ion-pair process e⁻ + ZnCl(NSi$_{2}$H$_{6}$)(g) → ZnCl⁻(g) + NSi$_{2}$H$_{6}$⁺(g, rearranged) + e⁻ | r2SCAN-D4//ωB97X-D3(BJ) (remark: not checked against measurements) | 0 K thermochemical threshold energy: 7.62 eV
β-Ga$_{2}$O$_{3}$, complex formed by Zn incorporated on the Ga sublattice and a H interstitial, charge 0, on the Ga site with 4 O at 1.84 to 1.87 Å | DFT-r2SCAN (remark: such values missed their lab check, which had only other elements) | defect-induced change in the 2p binding energy of one gallium atom 2.5 Å from the center of the defect (initial-state model, relative to the perfect crystal): 0.30 eV | defect-induced change in the 2p binding energy of one gallium atom 2.8 Å from the center of the defect (initial-state model, relative to the perfect crystal): 0.22 eV | defect-induced change in the 2p binding energy of one gallium atom 2.9 Å from the center of the defect (initial-state model, relative to the perfect crystal): 0.05 eV | defect-induced change in the 2p binding energy of one gallium atom 3.0 Å from the center of the defect (initial-state model, relative to the perfect crystal): 0.18 eV | defect-induced change in the 2p binding energy of one gallium atom 3.7 Å from the center of the defect (initial-state model, relative to the perfect crystal): 0.21 eV | defect-induced change in the 2p binding energy of one gallium atom 3.8 Å from the center of the defect (initial-state model, relative to the perfect crystal): -0.24 eV
organosilicate glass (SiCOH) with two methyl groups to three Si (modelled as Si27C18O45H54), reaction Si-O + HF → Si-F + H-O of one molecule with one Si-O bond, at one 1.63 Å bond picked as typical, with the attacked Si bonded to 3 O and 1 C, and the leaving O to 2 Si at an angle of 145° to the bond, before the molecule comes | r2SCAN+rVV10 (remark: the glass is a bond-switching model) | Bader charge on Si at the site of attack: 3.15 e | q$_{Bader}$(leaving O): -1.64 e
F on O's site in amorphous In-Ga-Zn oxide (In:Ga:Zn = 2:1:1), Fermi level at the conduction band minimum, against ½F2 and ½O2 | HSE06 (relaxed in HSE06) (remark: a learned potential made the glass; not checked against measurements; the sites that gave a value needn't be typical; some sites trap no further electrons; some of its traps are shallow in r2SCAN, and may ionise in a larger cell) | standard deviation of the formation energy over sites, charge state -1: 0.93 eV
Si$_{3}$H$_{8}$ adsorbed on C54-TiSi$_{2}$(111) with Si termination | detailed balance with unit sticking on rev-vdW-DF2 (remark: this method missed its lab check on binding energies; some starts fell apart, so it may be short-lived) | desorption rate constant at 200 °C, log10(k/s⁻¹): 9.7 | desorption rate constant at 300 °C, log10(k/s⁻¹): 11.1 | desorption rate constant at 400 °C, log10(k/s⁻¹): 12.1
the reaction Mo(CH2CHCH2)Cp(CO)2* + O* → Mo(cyclo[CCHCHCHCH])(CH2CHCH2)(CO)2* + OH* on Mo(111) | harmonic transition-state theory on optB88-vdW//rev-vdW-DF2 (remark: the same calculation in rev-vdW-DF2 missed its lab check on barriers) | log10 k$_{b}$ (s⁻¹ per site, unit coverages) at 300 °C: 5.4
bromellite (BeO), P incorporated on the Be sublattice, charge +3, no free-carrier scattering, 1e20 defects/cm³ | HSE06 (partly with r2SCAN force constants) + T-matrix and Boltzmann transport (remark: the same calculation in r2SCAN missed its lab check on dopants that give free carriers; the defect's scattering is probably a little low; from a small supercell, whose images affect the defect strongly; the force constants are rough) | mode-averaged phonon-defect scattering rate at 3 THz with only the interatomic force constants (IFCs) perturbed: 0.63 ns⁻¹ | mode-averaged phonon-defect scattering rate at 4 THz with only the interatomic force constants (IFCs) perturbed: 2.2 ns⁻¹ | mode-averaged phonon-defect scattering rate at 6 THz with only the interatomic force constants (IFCs) perturbed: 16 ns⁻¹ | mode-averaged phonon-defect scattering rate at 8 THz with only the interatomic force constants (IFCs) perturbed: 130 ns⁻¹ | mode-averaged phonon-defect scattering rate at 12 THz with only the interatomic force constants (IFCs) perturbed: 190 ns⁻¹ | mode-averaged phonon-defect scattering rate at 16 THz with only the interatomic force constants (IFCs) perturbed: 210 ns⁻¹
short-circuited RhAl/PbTiO$_{3}$/RhAl (001) heterostructure with Rh-terminated RhAl and with PbTiO$_{3}$ in the tetragonal P4mm phase, 16 cation planes thick, ending in TiO2 below and PbO above, CsCl-type RhAl strained to fit the film, abrupt single-domain model, at the top electrode | LDA on r2SCAN+rVV10 geometries (remark: the same calculation in r2SCAN+rVV10 missed its lab check; the electrode is strained by up to 7.8%; carriers spilled into the film in r2SCAN+rVV10, so barriers and fields reflect a pinned band edge, not the interface; includes any change in the interface's bonding) | switching-induced shift of the electron injection barrier (P away from minus toward the electrode): 0.18 eV
CH3Br adsorbed on N/Ti-terminated TiN(100) | detailed balance with unit sticking on rev-vdW-DF2 (remark: this method missed its lab check on binding energies) | desorption rate constant at 200 °C, log10(k/s⁻¹): 10.4 | desorption rate constant at 300 °C, log10(k/s⁻¹): 11.1 | desorption rate constant at 400 °C, log10(k/s⁻¹): 11.6
amorphous mixed oxide of indium, gallium and zinc in the atomic proportions 2:1:2, O atom (bonded to 1 In, 1 Ga and 1 Zn; 3.03 Å from the defect) at interstitial H (charge -1; as H on metal; nearest metals Zn at 1.6 Å, Zn at 1.7 Å, Ga at 2.8 Å, Zn at 3.3 Å and Ga at 3.3 Å) | DFT-r2SCAN (remark: not checked against measurements; a learned potential made the glass; usually not the lowest form at this charge; without the cell's charged background, about 0.2 eV higher per unit of positive charge; with the core hole its sign may differ) | initial-state O 1s core-level binding energy shift relative to the O average in the defect-free film: -0.09 eV | initial-state contribution to the O 1s binding energy shift, referenced to the same atom with no defect present: 0.04 eV
gas-phase ion-pair formation e⁻ + LaCl2(OMe) → LaCl(OMe)⁺ + Cl⁻ + e⁻ | PBE0-D3(BJ)//ωB97X-D3(BJ) (remark: not checked against measurements) | 0 K thermochemical threshold energy: 7.04 eV
reduction half-reaction [WO₂(OH)(H₂O)₃]⁺ + H⁺ + e⁻ ⇌ [WO(OH)₂(H₂O)₃]⁺ in aqueous solution | ωB97M-V/SMD//B3LYP-D4 with no outer waters (remark: this method missed its lab check; the method's mean absolute error on like measurements is 0.49 V) | E° vs SHE: -0.21 V
Mo(HCl)(NH)/β-Mo$_{2}$N(001) (mixed Mo/N termination) | RPBE//rev-vdW-DF2 (remark: the same calculation in rev-vdW-DF2 missed its lab check; some starts fell apart, so it may be short-lived) | energy of formation from Mo(s), HCl(g), NH$_{3}$(g) and H$_{2}$(g): 1.45 eV
amorphous InGaZnO4 (cooled at 270 K/ps), Zn atom (bonded to 5 O; 2.81 Å from the defect) at interstitial H (charge +1; as a hydroxyl; nearest metals Zn at 2.4 Å, Zn at 2.5 Å, Ga at 2.6 Å, In at 2.8 Å and Zn at 2.8 Å) | DFT-r2SCAN (remark: such values missed their lab check; a learned potential made the glass; includes a lasting rearrangement of the glass) | C_Q(⁶⁷Zn): 13.6 MHz | quadrupole asymmetry parameter η: 0.65
Sc5Sn3 (P63/mcm), r2SCAN structure | r2SCAN + SOC + Boltzmann transport with a constant mean free path (remark: the same calculation in r2SCAN missed its lab check) | apparent carrier concentration from the magnitude of the mean Hall coefficient at 295 K: 1.12 ×10²² cm⁻³ | Hall mobility at 295 K divided by the mean free path in nm: 1.50 cm²/Vs
monoclinic O$_{2}$Zr, complex formed by Al incorporated on the Zr sublattice and a H interstitial, charge 0 | DFT-r2SCAN (remark: such values missed their lab check, which had only other elements) | defect-induced change in the 3d binding energy of one zirconium atom 3.1 Å from the center of the defect (initial-state model, relative to the perfect crystal): -0.07 eV | defect-induced change in the 3d binding energy of one zirconium atom 3.3 Å from the center of the defect (initial-state model, relative to the perfect crystal): 0.23 eV | initial-state ΔE$_{B}$(Zr 3d), defective minus perfect crystal, for a single atom 3.8 Å from the defect centre (lower signed value of 2 site types there): -0.17 eV | initial-state Zr 3d core-level binding energy shift relative to the pristine crystal for an atom 3.8 Å from the defect center (higher value of 2 inequivalent site types at that distance): -0.01 eV
O$_{2}$ interstitial in amorphous In-Ga oxide with a cation ratio of In:Ga = 1:2, at a site beside a void where it rests at charge 0 as a triplet O2 molecule, with O bonded to In at 2.48 Å, and O bonded to no metal, Fermi level at the conduction band minimum, against O2 gas | HSE06 (relaxed in HSE06) (remark: a learned potential made the glass; not checked against measurements, and a related check on crystals missed; without dispersion; one site in one model) | formation energy in charge state 0: 1.74 eV | formation energy in charge state -1: 0.90 eV | formation energy in charge state -2: 0.11 eV
5-coordinate surface site on α-AlF$_{3}$(01$\bar{1}$2), reaction AlH2* + F* → Al vacancy + AlH2F(g) at a top Al atom (originally bonded to 5 F), 1.92 nm² cell | HSE06-D3(BJ)//r2SCAN+rVV10 (remark: not checked against measurements) | E$_{des}$ of the etch product: 4.18 eV
the aqueous reaction HF + Si(OH)(OSiH3)3 → SiH3(OH) + SiF(OH)(OSiH3)2, undissociated molecules at 1 mol/L in pure water, no explicit solvent | LC-ωPBE-D3(BJ)/SMD//B3LYP-D4 (remark: checked against only a few measurements; the continuum hydrates HF too weakly) | Gibbs free energy of reaction at 25 °C: -22.6 kJ mol⁻¹
unsupported ultrathin film of alpha-phase Al$_{2}$O$_{3}$ (corundum, R$\bar{3}$c) consisting of 8 cation layers parallel to (0001), indexed on a 4.8 × 4.8 × 13.0 Å cell, with 1 HF taken up on each face per 20 Å² cell | PBEsol on r2SCAN+rVV10 geometries (remark: not checked against measurements) | surface formation energy (mean of both faces, relative to the crystal and free HF at 0 K): 0.21 J/m² | energy above the bulk α polymorph (corundum, R$\bar{3}$c) plus free HF at 0 K: 31.6 meV per cation | average adsorption energy E$_{ads}$ per HF molecule, referenced to the clean slab (negative if favourable): -2.007 eV
amorphous TiO$_{2}$ film surface with an areal OH density of 4.1/nm², reaction O-H* + HfCpCl3 → O-Hf(C5H5)Cl2* + HCl (HfCpCl3 = trichloro(cyclopentadienyl)hafnium), 1.46 nm² cell | r2SCAN+rVV10 (remark: not checked against measurements; one patch of a glass that a learned potential made) | ΔE$_{rxn}$ (separated reactants → adsorbed products): -1.31 eV | overall reaction energy, separated reactants to separated products: -0.77 eV | gaseous product desorption energy: 0.54 eV
Ru(0001) surface with a 1/4 ML p(2×2) oxygen adlayer in hcp hollow sites, O atom (bonded to S) of intact adsorbed MeSO3H, coverage 0.99 per nm² | RPBE ΔSCF on r2SCAN+rVV10 geometries (remark: its lab check passed, but had no case like this; at best metastable, as a reacted form is lower) | O 1s BE (vs. E$_{F}$, one-point calibration to experiment): 532.01 eV
Os (P6$_{3}$/mmc), vacancy-assisted Mo migration, on Os's site, paired with a vacancy of Os | DFT-r2SCAN | QTAIM (Bader) net atomic charge of Mo at the saddle point: 0.96 e | local magnetic moment on Mo in the transition state: 0.0 μB | relaxation volume at the saddle point: 0.6 Å3 | d$_{min}$(Mo-Os) at the TS: 2.67 Å
gaseous ZnMe2, name: dimethylzinc | B2GP-PLYP-D3(BJ)//ωB97X-D3(BJ) (remark: not checked against measurements) | AIE: 8.92 eV
cyclo[C(CH2CH3)CH2CH2CH2CH] adsorbed on Ni/Si-terminated NiSi(010) (axes b < a < c) | rev-vdW-DF2 | adsorption-induced change in zero-point energy: 0 eV | q$_{ads}$ (Bader): -1.18 e | adsorbate-induced work function change, one adsorbate per 1.16 nm²: -0.62 eV | top harmonic vibrational frequency of the adsorbed species: 3011 1/cm
Pd adatom on free-standing 1H-WSe$_{2}$ monolayer with a W monovacancy, where it lands from above | r2SCAN+rVV10 (remark: this method missed its lab check) | out-of-plane position relative to the sheet centre plane: 0.18 Å
isolated neutral Li–Ni atom pair, lowest electronic state found, relative to the separate atoms | scalar-relativistic MP2 (remark: not checked against measurements; less sure, as one determinant describes the pair poorly; far from CCSD(T), as second order isn't enough) | interatomic potential energy U(r) at r = 1.3 Å: 0.799 eV
am-SiO$_{2}$ with a surface OH concentration of 4.1 per nm², Sn atom (in C4H12N2Sn; bonded to 2 N, and to 2 O of the surface) of the adsorbed product of the step O-H* + O-Sn(NMe2)3* → (O)2Sn(NMe2)2* + HNMe2 (earlier: Sn(NMe2)4 binds at O-H and loses NMe2 as HNMe2), coverage 0.69 per nm² | PBEsol ΔSCF on r2SCAN+rVV10 geometries (remark: its lab check passed, but had no case like this; one small patch, and a learned potential made the glass; the surface is metastable, as it has a lower form; its calibration, in a metal, may not carry over; the product may have lower forms) | E$_{B}$(Sn 3d5/2) (adsorbate-free surface E$_{vac}$ = 0, calibrated to one experimental line): 493.01 eV
NiAl (Pm-3m), free-standing 1.21 nm thick (110) film, 6 atomic layers, with 8.6 O atoms/nm² adsorbed in an ordered layer on the top face, 300 K, current along [001], by projection on atomic spheres | DFT-r2SCAN | fraction of the ballistic conductance carried by layer 6 from the top (Al/Ni): 20.0 %
anion dissociation (GaFCl⁻ → GaCl + F⁻, gas phase) | ωB97M-V//ωB97X-D3(BJ) (remark: not checked against measurements) | dissociation energy at 0 K: 2.72 eV
Si(100) 2×1 with both atoms of every dimer bearing one H, etch step (*Si)2Si(OH)2 + HF(g) → (*Si)SiF(OH)2 + *SiH (HF breaking the Si-Si back bond; once the site has reacted with 1 H2O), 1.18 nm² cell | ωB97M-V//r2SCAN+rVV10 with a CCSD(T) cluster correction (remark: not checked against measurements) | adsorption energy of the reactant in the initial state, negative when bound: -0.39 eV | energy of the product relative to the separated reactants: -1.29 eV
gas-phase reaction Ga(NMe2)3 + NH3 → Ga(NH2)(NMe2)2 + HNMe2 | PBE0-D3(BJ) (remark: not checked against measurements; the saddle lies below the separated products; the barrier from the reactants' complex may be much higher) | single-step enthalpy barrier at 298 K from separated reactants: -9.8 kJ mol⁻¹ | entropy of the transition state relative to the separated reactants at 298 K and 1 bar, single step: -148 J/(mol K)